DFT results

Within r²SCAN, Ga4InP2Sb3 (Imm2) is found to have a volume per atom of 26.3 A^3/atom. IrV5 (Cmmm) was studied in r2SCAN-L, where its formation energy equals -0.32 eV/atom.